DFT results

According to HSE06//r2SCAN+rVV10, initially bare Ge(100), with buckled dimers (p(2×2)), after adsorbing 6.3 I per nm² (1.28 nm² cell) (remark: r2SCAN+rVV10 missed its lab check on level shifts) has a ΔE_vac vs. the unmodified surface (referenced to the potential deep in the slab) of 0.74 eV.
At the RPBE//r2SCAN+rVV10 level, initially bare m-WO₃(001) after substitution of 1.8 O/nm² by 2 F per O removed (A = 1.08 nm² per surface cell) shows a ΔE_vac vs. the unmodified surface (referenced to the potential deep in the slab) of 0.65 eV.
At the RPBE//r2SCAN+rVV10 level, the hydroxylated MgO(111) surface (13.1 bridging OH per nm²) after substitution of 6.6 OH per nm² with Br (A = 0.92 nm² per surface cell) (remark: a rebuilt layer, which a real surface needn't reach) shows a ΔE_vac vs. the unmodified surface (referenced to the potential deep in the slab) of 4.30 eV.
According to rev-vdW-DF2//r2SCAN+rVV10, initially bare α-quartz SiO2(0001), closed by siloxane bridges, after replacing 3.5 O per nm² by 2 Cl each (1.44 nm² cell) (remark: a rebuilt layer, which a real surface needn't reach) has a ΔE_vac vs. the unmodified surface (referenced to the potential deep in the slab) of -0.05 eV.
According to RPBE//r2SCAN+rVV10, clean adatom/rest-atom reconstructed Si(111)-(2×2) after uptake of 7.8 HCl/nm² (A = 1.53 nm² per surface cell) (remark: a rebuilt layer, which a real surface needn't reach; r2SCAN+rVV10 missed its lab check on level shifts) has a ΔE_vac vs. the unmodified surface (referenced to the potential deep in the slab) of 0.66 eV.
At the HSE06//r2SCAN+rVV10 level, tetragonal SrTiO₃(001) (TiO₂ termination), clean at the outset, after O→Br exchange of 5.0 O per nm² with 2 Br per O removed (A = 1.21 nm² per surface cell) (remark: a rebuilt layer, which a real surface needn't reach) shows a ΔE_vac vs. the unmodified surface (referenced to the potential deep in the slab) of 1.11 eV.
According to rev-vdW-DF2//r2SCAN+rVV10, S/4H-SiC(112̄0) at 14.9 S per nm², starting from the bare surface (A = 1.07 nm² per surface cell) (remark: a rebuilt layer, which a real surface needn't reach; r2SCAN+rVV10 missed its lab check on level shifts) has a ΔE_vac vs. the unmodified surface (referenced to the potential deep in the slab) of 0.27 eV.
At the HSE06//r2SCAN+rVV10 level, OH/H₂O-terminated AlN(0001) (3:1, one ligand on every top Al) after OH-to-Br exchange at 9.0 sites/nm² (A = 1.00 nm² per surface cell) (remark: a rebuilt layer, which a real surface needn't reach; the polar slab has an unscreened field; the starting surface has a lower form) shows a ΔE_vac vs. the unmodified surface (referenced to the potential deep in the slab) of 1.88 eV.